Simulation summary

Calculations on TiNbRu4Al2 (R-3m) with r²SCAN yield a ΔE_f of -0.80 eV atom⁻¹.
With GGA-PBE, we obtain for Ag3In5Sn3Sb (Amm2) (remark: doubtful: it includes the strain energy of another functional's geometry) a ΔE_f of 0.04 eV atom⁻¹.